| compound | symmetry | method | calculated energy gap [eV] |
|---|---|---|---|
| Hf5ZrO3 | P31m | r²SCAN | 0.00 |